Computed values

With r²SCAN+rVV10, we obtain for Ba3Pd2As3 (Cmcm, #63) an interband ε2 (3 eV) of 9.1 and an interband ε2 (5 eV) of 7.4.

With r2SCAN, we obtain for Mn2Fe2NiIrAl2 (P-4m2, #115) a states at Fermi level with spin-orbit coupling of 0.61 per eV per atom and a cohesive energy with spin-orbit coupling of 4.58 eV/atom.

Calculations on PdS2O5 (Cmcm) with r²SCAN+rVV10 yield a hole mass (along c) of 0.44 m_e, a hole mass (along b) of 29 m_e and a hole mass (along a) of 30 m_e.

Calculations on Hf4Rh7Ge6 (Im-3m) with r2SCAN yield an interband ε2 (3 eV) of 18 and an interband ε2 (5 eV) of 11.

Calculations on Hf2ZrZn (P4mm) with r2SCAN yield a width of hyperbolic range of 0.00 eV and a mean interband ε2 from 800 to 2500 nm of 34.

Calculations on Co6Al5Si (Cmmm, #65) with r2SCAN yield an electrons per atom (filled shells, Co 3d) of 8.1, a band centre from the Fermi level (filled shells, Co 3d) of -2.14 eV, an electrons per atom (filled shells, Al 3p) of 2.3, a band centre from the Fermi level (filled shells, Al 3p) of -4.62 eV, an electrons per atom (filled shells, Si 3p) of 2.9 and a band centre from the Fermi level (filled shells, Si 3p) of -5.12 eV.

Calculations on Zr3Co2AuAl3 (P-62m, #189) with r2SCAN yield an interband ε2 (3 eV) of 15 and an interband ε2 (5 eV) of 9.3.

With r²SCAN shifted to the HSE06 gap, we obtain for Er(IO3)3 (P21/c, #14) a refractive index at 589 nm (along b) of 1.99, a refractive index at 589 nm (at 11° from c) of 2.03 and a refractive index at 589 nm (at 36° from a) of 2.10.

Calculations on Sr2CaLaSe4 (P2/m) with r²SCAN+rVV10 yield a shear modulus of 34.1 GPa, a Young's modulus of 84.7 GPa, a Poisson ratio of 0.24, a density of 4.88 g/cm³, a hydrostatic bulk modulus of 55.1 GPa and a universal anisotropy index of 1.1.

Calculations on TiNiAuAl (F-43m, #216) with r2SCAN yield an absorption of a small sphere in water (400 to 700 nm) of 11 μm²/μm³ and an absorption of a small sphere in water (700 to 1350 nm) of 8.0 μm²/μm³.

With r²SCAN+rVV10, we obtain for Mg(BF4)2 (C2/m, #12) an elastic constant (C46) of -18.6 GPa.

With r2SCAN, we obtain for La3MgPt2AuIn2 (Amm2, #38) an interband ε2 (0.5 eV) of 67, an interband ε2 (0.75 eV) of 33, an interband ε2 (1 eV) of 26, an interband ε2 (1.25 eV) of 30, an interband ε2 (1.5 eV) of 29 and an interband ε2 (2 eV) of 17.